Computed values

compound	space group	theory	remark	largest atomic magnetic moment [Bohr magnetons]	saturation magnetisation μ_0M_s [T]	energy gain of the FM state over the most stable alternative spin configuration [meV per magnetic atom]
LiMnRuBr6	No. 149	r²SCAN+U	the magnetic order is undecided	4.55	0.00	-1